Relaxed structures from a DFT study of As on P's site at the In core of the 30° Shockley partial in InP (F-43m)

They can include metastable forms and reference structures, such as a clean host or a free molecule. Learned potentials proposed many of the starting structures, and made any amorphous part.

The defect in the dipole's cell (AsIn288P287), relaxed in r2SCAN:
576
Lattice="22.3452 -20.4671 0.9988 21.172 20.4671 -0.9253 0 0 16.707" pbc="T T T"
P 13.006 9.791 -0.405
In 27.535 7.218 -0.263
P 27.51 9.776 -0.258
In 15.435 10.631 -0.275
In 29.902 10.653 -0.347
P 17.893 6.388 -0.227
P 25.132 6.372 -0.199
In 20.312 7.227 -0.192
P 20.284 9.782 -0.206
In 22.697 10.628 -0.202
P 15.467 13.192 -0.249
P 22.699 13.185 -0.161
In 17.891 14.042 -0.171
In 25.104 14.036 -0.197
In 25.216 3.816 -0.136
P 17.966 16.6 -0.077
P 25.13 16.591 -0.113
In 20.389 17.47 -0.054
In 15.859 0.443 0.033
In 22.938 0.412 0.023
P 13.522 -0.479 0.139
In 27.997 -2.98 0.235
In 13.548 -3.035 0.294
P 30.53 -7.228 0.392
P 32.977 -3.742 0.368
In 11.176 -6.568 0.485
In 32.95 -6.321 0.483
P 11.226 -4.051 0.495
P 8.734 -7.274 0.618
In 6.346 -3.004 0.741
In 35.42 -2.932 0.849
P 6.395 -0.441 0.875
In 4.061 0.471 0.996
P 42.966 -0.44 1.102
In 40.571 0.424 1.168
P 4.409 3.005 1.247
P 35.627 -0.402 1.28
In 6.86 3.835 1.306
P 6.923 6.391 1.422
In 35.928 3.881 1.52
P 35.987 6.434 1.547
P 9.977 -0.637 1.633
In 9.36 7.208 1.617
P 11.892 2.922 1.718
P 33.527 3.107 1.681
In 31.116 7.304 1.654
P 31.124 9.847 1.723
In 11.796 10.674 1.664
In 14.302 3.827 1.844
P 14.244 6.384 1.763
P 28.745 6.385 1.819
P 16.654 9.786 1.824
In 26.31 10.626 1.838
In 28.825 3.824 1.887
P 21.522 6.376 1.904
In 16.668 7.229 1.851
In 23.933 7.222 1.893
P 23.902 9.779 1.883
In 19.074 10.633 1.881
P 19.092 13.191 1.921
P 26.305 13.183 1.876
In 21.506 14.045 1.937
P 31.262 -0.459 1.979
P 19.182 2.976 1.953
P 26.425 2.968 1.956
In 21.595 3.821 1.968
P 21.567 16.602 2.03
In 23.977 17.469 2.002
P 24.173 -0.442 2.108
In 12.245 0.411 2.143
In 19.346 0.426 2.133
In 26.574 0.414 2.07
P 16.945 -0.427 2.184
P 19.532 -17.483 2.299
In 21.937 -16.619 2.251
P 22.009 -14.061 2.336
In 24.423 -13.21 2.342
In 21.996 -6.392 2.339
P 21.928 -3.837 2.262
In 17.102 -2.98 2.299
In 24.341 -2.993 2.27
In 33.513 0.643 2.331
In 17.213 -13.193 2.392
P 24.446 -10.651 2.372
P 17.205 -10.638 2.426
In 19.612 -9.793 2.376
In 26.866 -9.807 2.417
P 19.584 -7.237 2.358
P 26.856 -7.248 2.385
In 14.752 -6.404 2.448
P 14.708 -3.847 2.409
P 29.232 -3.841 2.357
In 31.652 -2.955 2.393
In 29.278 -6.397 2.46
In 9.963 -3.103 2.478
P 31.728 -10.684 2.562
In 12.375 -9.821 2.566
P 12.356 -7.269 2.61
P 34.164 -7.219 2.6
In 7.531 -6.434 2.718
In 36.599 -6.401 2.828
P 7.559 -3.882 2.778
In 7.827 0.431 2.805
P 36.661 -3.843 2.92
In 39.107 -3.009 3.018
P 2.977 -0.438 3.103
P 39.375 -0.46 3.238
In 0.588 0.436 3.163
In 36.984 0.371 3.35
P 8.136 2.931 3.378
P 37.101 2.956 3.572
In 10.593 3.727 3.746
P 10.585 6.31 3.728
In 34.834 7.285 3.661
In 32.379 3.928 3.806
As 32.343 6.519 3.8
In 13.001 7.215 3.834
P 13.006 9.788 3.772
In 29.923 10.657 3.832
In 27.553 7.237 3.916
P 27.522 9.793 3.919
In 15.432 10.637 3.903
P 15.456 13.199 3.93
P 15.525 2.971 3.969
P 30.023 2.951 3.964
In 17.953 3.817 4.026
In 25.217 3.822 4.037
P 17.886 6.374 3.951
P 25.149 6.379 3.978
In 20.306 7.222 3.987
P 20.286 9.78 3.97
In 22.7 10.633 3.975
P 22.715 13.193 4.014
In 17.881 14.042 4.011
In 25.124 14.051 3.979
In 30.115 0.374 4.106
P 22.814 2.97 4.063
P 17.945 16.599 4.114
P 25.191 16.614 4.062
In 20.365 17.464 4.127
P 27.724 -0.459 4.197
P 20.581 -0.436 4.207
In 15.66 0.426 4.236
In 22.975 0.419 4.188
P 23.133 -17.473 4.338
In 25.552 -16.611 4.343
In 20.721 -2.988 4.346
In 18.319 -16.629 4.396
P 25.631 -14.054 4.435
In 20.799 -13.209 4.43
P 23.207 -7.244 4.436
In 18.382 -6.391 4.449
P 18.319 -3.837 4.38
P 25.561 -3.85 4.378
In 27.98 -3 4.419
P 13.22 -0.435 4.369
P 18.393 -14.065 4.473
In 28.055 -13.207 4.501
P 20.813 -10.649 4.463
P 28.092 -10.646 4.517
In 16.01 -9.789 4.526
In 23.227 -9.801 4.457
P 15.979 -7.239 4.519
In 25.626 -6.404 4.462
P 32.991 -3.731 4.543
In 13.475 -2.987 4.476
P 13.613 -10.642 4.622
In 30.52 -9.795 4.63
P 30.534 -7.223 4.568
In 11.114 -6.361 4.671
In 32.954 -6.313 4.659
P 11.058 -3.768 4.689
P 8.731 -7.256 4.797
In 6.434 -2.997 4.908
In 35.46 -2.975 5.02
P 6.741 -0.437 4.998
In 4.295 0.429 5.138
In 33.599 0.636 5.133
P 42.885 -0.443 5.293
In 40.495 0.428 5.373
P 4.447 2.983 5.413
P 35.849 -0.479 5.484
In 6.885 3.819 5.464
P 6.934 6.381 5.584
In 35.953 3.892 5.676
P 35.994 6.441 5.749
In 9.365 7.208 5.786
In 11.795 10.675 5.84
P 11.841 2.887 5.925
P 33.572 3.084 5.872
P 14.229 6.361 5.945
P 31.121 9.858 5.923
In 14.273 3.796 6.032
In 28.814 3.828 6.032
P 28.736 6.388 6.009
In 16.657 7.217 6.026
In 31.105 7.318 5.955
P 16.649 9.777 5.997
In 26.309 10.62 6.017
P 19.189 2.975 6.127
P 26.416 2.968 6.131
In 21.601 3.82 6.143
P 21.524 6.375 6.078
In 23.936 7.22 6.066
P 23.901 9.776 6.06
In 19.071 10.626 6.056
P 19.095 13.185 6.092
P 26.298 13.175 6.059
In 21.509 14.044 6.107
P 31.468 -0.387 6.18
P 21.575 16.603 6.194
In 23.984 17.478 6.159
P 16.967 -0.436 6.281
P 24.146 -0.447 6.302
In 19.362 0.425 6.268
In 26.537 0.414 6.272
In 21.923 -16.615 6.431
P 21.924 -3.839 6.449
P 19.515 -17.48 6.476
P 22.003 -14.057 6.514
In 24.416 -13.199 6.52
P 24.447 -10.641 6.548
P 19.582 -7.236 6.543
In 21.994 -6.394 6.521
P 14.709 -3.856 6.535
P 29.258 -3.818 6.53
In 17.101 -2.988 6.455
In 24.337 -2.996 6.452
In 17.22 -13.19 6.581
P 17.206 -10.635 6.612
In 19.613 -9.792 6.558
In 26.869 -9.797 6.597
P 26.866 -7.237 6.562
In 14.757 -6.411 6.606
In 29.291 -6.38 6.637
In 31.681 -2.911 6.57
In 12.102 0.403 6.563
P 31.73 -10.685 6.736
In 12.375 -9.827 6.704
P 12.359 -7.277 6.699
P 34.161 -7.218 6.777
In 7.525 -6.45 6.906
In 9.926 -3.103 6.918
In 36.596 -6.403 7.019
P 7.527 -3.903 6.999
P 36.648 -3.847 7.129
In 39.086 -2.994 7.208
P 3.008 -0.427 7.191
In 7.683 0.449 7.232
In 0.612 0.436 7.279
P 39.314 -0.442 7.462
In 36.921 0.452 7.606
P 8.091 2.968 7.581
P 9.932 -0.629 7.743
P 37.102 3.008 7.762
In 34.762 7.281 7.84
In 10.561 3.746 7.942
P 10.576 6.324 7.907
P 13.006 9.791 7.948
In 32.365 3.9 7.953
P 32.354 6.455 7.978
In 12.997 7.219 8.01
In 29.901 10.654 8.021
P 15.554 2.976 8.142
P 29.998 2.999 8.13
P 17.893 6.388 8.126
In 27.535 7.218 8.106
P 20.284 9.782 8.147
P 27.51 9.776 8.1
In 15.435 10.631 8.079
P 15.468 13.192 8.106
In 30.178 0.45 8.21
P 22.809 2.966 8.244
In 17.968 3.836 8.197
In 25.216 3.816 8.219
P 25.132 6.371 8.161
In 20.312 7.227 8.161
In 22.697 10.628 8.152
P 22.699 13.185 8.192
In 17.891 14.043 8.183
In 25.104 14.036 8.156
P 25.13 16.592 8.241
P 27.784 -0.436 8.343
P 17.966 16.6 8.277
In 20.389 17.469 8.299
P 20.533 -0.433 8.393
In 15.858 0.442 8.387
In 22.938 0.412 8.377
P 23.14 -17.475 8.503
In 25.562 -16.613 8.5
In 20.701 -2.985 8.524
P 13.521 -0.479 8.493
In 18.332 -16.62 8.584
P 25.634 -14.056 8.6
In 20.807 -13.205 8.613
P 20.821 -10.646 8.641
In 23.233 -9.797 8.637
P 23.216 -7.24 8.613
In 18.363 -6.39 8.629
In 25.634 -6.394 8.638
P 18.293 -3.833 8.56
P 25.576 -3.838 8.553
In 13.548 -3.034 8.648
In 27.997 -2.98 8.588
P 18.402 -14.059 8.659
In 28.062 -13.22 8.668
P 28.093 -10.655 8.691
In 15.986 -9.795 8.704
P 15.955 -7.238 8.701
P 30.53 -7.228 8.746
P 32.976 -3.742 8.722
P 13.575 -10.629 8.801
In 30.518 -9.801 8.805
In 11.177 -6.568 8.839
In 32.95 -6.321 8.837
P 11.226 -4.052 8.849
P 8.734 -7.273 8.979
In 6.346 -3.004 9.093
In 35.417 -2.928 9.203
P 6.395 -0.44 9.228
In 4.061 0.47 9.349
P 42.966 -0.44 9.455
In 40.571 0.424 9.522
P 35.621 -0.396 9.634
P 4.409 3.005 9.601
In 6.86 3.836 9.66
P 6.923 6.392 9.775
In 35.927 3.885 9.872
P 35.971 6.437 9.911
P 9.976 -0.638 9.986
P 33.522 3.126 10.043
In 9.361 7.208 9.971
In 11.796 10.675 10.018
P 11.892 2.923 10.071
P 14.243 6.384 10.117
In 31.144 7.286 10.065
P 31.128 9.834 10.086
In 14.302 3.828 10.197
In 28.825 3.825 10.242
P 28.759 6.386 10.182
In 16.668 7.229 10.204
In 23.93 7.223 10.249
P 16.654 9.786 10.178
P 23.901 9.779 10.238
In 19.074 10.633 10.234
In 26.308 10.627 10.194
P 26.303 13.184 10.231
P 31.264 -0.454 10.332
P 19.181 2.975 10.307
P 26.426 2.968 10.311
In 21.595 3.821 10.322
P 21.519 6.376 10.258
P 19.092 13.191 10.274
In 21.506 14.045 10.29
In 26.575 0.414 10.424
P 21.567 16.603 10.384
In 23.977 17.469 10.355
P 16.944 -0.428 10.538
P 24.174 -0.442 10.462
In 12.244 0.412 10.496
In 19.345 0.426 10.487
In 21.938 -16.619 10.605
P 21.928 -3.837 10.616
In 24.342 -2.993 10.624
P 19.533 -17.483 10.653
P 22.011 -14.061 10.691
In 24.425 -13.209 10.696
P 24.447 -10.651 10.726
In 19.61 -9.794 10.73
P 19.583 -7.238 10.712
P 26.857 -7.247 10.739
In 21.995 -6.392 10.693
P 29.233 -3.838 10.71
In 17.101 -2.981 10.653
In 31.653 -2.951 10.747
In 33.51 0.659 10.686
In 17.202 -13.194 10.752
P 17.202 -10.639 10.78
In 26.867 -9.806 10.771
In 14.751 -6.405 10.802
In 29.279 -6.395 10.814
P 14.707 -3.848 10.762
In 9.962 -3.103 10.832
P 31.728 -10.684 10.915
In 12.373 -9.821 10.921
P 12.356 -7.27 10.964
P 34.164 -7.218 10.954
In 7.529 -6.431 11.074
P 7.558 -3.88 11.132
In 36.599 -6.398 11.181
In 7.827 0.432 11.158
P 36.66 -3.84 11.273
In 39.106 -3.008 11.372
P 2.977 -0.438 11.457
In 0.588 0.436 11.517
P 39.373 -0.46 11.591
In 36.981 0.373 11.703
P 8.136 2.932 11.731
P 37.1 2.958 11.925
In 34.776 7.267 12.017
In 10.593 3.727 12.099
P 10.585 6.311 12.082
P 32.346 6.513 12.15
P 13.006 9.788 12.126
In 32.38 3.985 12.159
In 13.001 7.215 12.187
In 29.923 10.659 12.186
P 15.525 2.97 12.323
P 30.035 2.967 12.317
P 17.884 6.374 12.305
P 25.147 6.379 12.332
In 20.303 7.222 12.34
In 27.552 7.236 12.271
P 20.284 9.78 12.324
P 27.522 9.793 12.273
In 15.432 10.638 12.256
In 22.698 10.634 12.329
P 15.456 13.2 12.282
In 25.122 14.052 12.333
P 22.813 2.97 12.417
In 17.952 3.817 12.38
In 25.216 3.822 12.391
P 22.714 13.193 12.367
In 17.881 14.042 12.364
P 25.19 16.615 12.415
In 22.975 0.418 12.542
In 30.123 0.387 12.46
P 17.945 16.599 12.467
In 20.365 17.464 12.481
P 27.732 -0.452 12.551
P 20.58 -0.438 12.56
In 15.659 0.425 12.589
P 23.133 -17.474 12.691
In 18.318 -16.629 12.75
In 25.553 -16.611 12.696
P 18.317 -3.841 12.734
P 25.564 -3.846 12.731
In 20.719 -2.99 12.7
P 13.219 -0.435 12.722
P 18.391 -14.066 12.827
P 25.632 -14.054 12.788
In 20.798 -13.209 12.783
P 20.813 -10.649 12.816
In 23.228 -9.8 12.811
P 23.208 -7.243 12.789
In 18.377 -6.395 12.803
In 25.628 -6.402 12.816
In 13.475 -2.986 12.829
In 27.984 -2.994 12.773
In 28.056 -13.207 12.855
P 28.093 -10.645 12.871
In 16.001 -9.8 12.88
P 15.975 -7.248 12.873
P 30.534 -7.222 12.922
P 32.991 -3.729 12.896
P 13.601 -10.656 12.976
In 30.52 -9.794 12.983
In 11.113 -6.36 13.026
In 32.954 -6.312 13.012
P 11.057 -3.768 13.043
P 8.73 -7.254 13.151
In 6.432 -2.995 13.262
In 35.458 -2.97 13.374
P 6.74 -0.436 13.352
In 4.295 0.43 13.491
In 33.596 0.652 13.484
P 42.885 -0.443 13.646
In 40.495 0.428 13.725
P 35.842 -0.472 13.837
P 4.447 2.984 13.767
In 6.885 3.819 13.817
P 6.935 6.381 13.938
In 35.954 3.893 14.031
P 35.98 6.443 14.093
In 9.365 7.208 14.14
P 33.566 3.103 14.215
In 31.137 7.297 14.247
In 11.796 10.676 14.193
P 11.841 2.888 14.279
P 14.229 6.361 14.299
P 31.125 9.842 14.266
In 14.273 3.796 14.386
In 28.813 3.831 14.383
P 21.521 6.375 14.431
P 28.753 6.391 14.353
In 16.656 7.217 14.38
In 23.931 7.221 14.417
P 16.649 9.777 14.351
P 23.899 9.777 14.412
In 19.07 10.627 14.409
In 26.307 10.621 14.369
P 19.094 13.185 14.446
P 26.297 13.176 14.412
P 31.471 -0.382 14.535
P 19.188 2.974 14.48
P 26.416 2.97 14.484
In 21.6 3.82 14.497
In 21.508 14.044 14.461
P 21.575 16.603 14.548
In 23.983 17.479 14.513
P 16.966 -0.437 14.634
In 19.361 0.424 14.621
In 26.538 0.415 14.625
P 24.147 -0.446 14.655
P 19.515 -17.481 14.829
In 21.924 -16.616 14.783
P 21.924 -3.839 14.803
In 17.101 -2.989 14.808
In 24.337 -2.996 14.805
P 22.005 -14.058 14.865
In 17.209 -13.19 14.927
In 24.417 -13.198 14.873
P 24.448 -10.641 14.902
In 19.612 -9.793 14.911
P 19.581 -7.237 14.897
P 26.867 -7.236 14.915
In 21.993 -6.394 14.875
P 14.708 -3.857 14.888
P 29.26 -3.815 14.883
In 31.683 -2.906 14.923
In 12.102 0.404 14.917
P 17.204 -10.635 14.965
In 26.87 -9.796 14.95
In 14.757 -6.413 14.959
In 29.291 -6.377 14.99
P 31.73 -10.685 15.089
In 12.373 -9.826 15.056
P 12.358 -7.277 15.052
P 34.162 -7.218 15.13
In 7.523 -6.446 15.258
In 9.926 -3.101 15.271
In 36.596 -6.403 15.371
P 7.526 -3.9 15.352
P 36.649 -3.846 15.479
P 3.008 -0.426 15.544
In 39.087 -2.994 15.561
In 0.611 0.436 15.632
In 7.682 0.449 15.585
P 39.314 -0.442 15.815
P 8.091 2.968 15.934
In 36.922 0.452 15.958
P 9.932 -0.628 16.097
P 37.102 3.007 16.114
In 34.762 7.281 16.193
In 10.561 3.746 16.296
In 32.365 3.899 16.307
P 10.575 6.325 16.261
P 32.354 6.454 16.3
In 12.997 7.219 16.364
P 15.554 2.976 16.496
P 29.998 3 16.482
In 30.178 0.451 16.564
P 22.809 2.966 16.597
In 17.968 3.836 16.551
P 20.533 -0.433 16.746
P 27.784 -0.435 16.697
P 23.14 -17.474 16.856
In 18.332 -16.62 16.936
In 25.561 -16.613 16.854
P 18.293 -3.833 16.913
P 25.577 -3.838 16.906
In 20.701 -2.985 16.877
P 18.402 -14.06 17.002
P 25.634 -14.056 16.953
In 20.806 -13.205 16.962
In 28.062 -13.221 17.021
P 28.093 -10.656 17.045
P 20.821 -10.646 16.993
In 23.233 -9.797 16.989
P 23.216 -7.24 16.966
In 18.363 -6.39 16.982
In 25.635 -6.394 16.991
In 15.986 -9.795 17.058
P 15.955 -7.238 17.054
P 13.575 -10.629 17.153
In 30.518 -9.801 17.158
